DFT results

Hf2Sr2PbBaS8 (Amm2, no. 38)
functional: HISS
remark: doubtful: the cell and its end members may not have kept one structure
energy of mixing from BaSrHfS4 and PbSrHfS4 in the Cmmm structure: -3.352 meV/atom